Crystal  Space group  System  Method  Isomeric shift of iridium referred to Ir metal [mm/s]
Y3RhIr2  P4/mmm  193Ir Mössbauer spectrum  r2SCAN meta-GGA  1.44
orthorhombic RbIr2F11  Ibam, #72  iridium-193 Mössbauer spectra  r2SCAN meta-GGA  -0.53
hexagonal Sc3Ir2Ga3  P-62m, #189  iridium-193 Mössbauer spectra  r2SCAN meta-GGA  1.70
tetragonal SrIr2Sn2  I4/mmm, #139  iridium-193 Mössbauer spectra  r2SCAN meta-GGA  -1.09
Hf4Fe3Ir  Pmmm  193Ir Mössbauer spectrum  r2SCAN meta-GGA  1.79
Mn3Ir  Pmmn  193Ir Mössbauer spectrum  r2SCAN meta-GGA  1.04
tetragonal Ca2IrCu3Ge4  P-4m2, #115  iridium-193 Mössbauer spectra  r2SCAN meta-GGA  0.15
tetragonal Hf3Ir2Zn  P4/mmm, #123  iridium-193 Mössbauer spectra  r2SCAN meta-GGA  1.53
ScIrCuSi2  I-4m2  193Ir Mössbauer spectrum  r2SCAN meta-GGA  0.32
tetragonal Sr2IrAu3Ge4  P-4m2, #115  iridium-193 Mössbauer spectra  r2SCAN meta-GGA  -0.38
trigonal LiAcIr2Ga2  P-3m1, #164  iridium-193 Mössbauer spectra  r2SCAN meta-GGA  1.27
rhombohedral SrIr6In12  R-3m, #166  iridium-193 Mössbauer spectra  r2SCAN meta-GGA  -0.53
IrCuZn4  Cmcm  193Ir Mössbauer spectrum  r2SCAN meta-GGA  -1.05
tetragonal NbIr2Pt  P4/mmm, #123  iridium-193 Mössbauer spectra  r2SCAN meta-GGA  0.23
Zr2FeIr3  R-3m  193Ir Mössbauer spectrum  r2SCAN meta-GGA  1.14
Li2Nb2OsIrGa2  P-4m2  193Ir Mössbauer spectrum  r2SCAN meta-GGA  1.16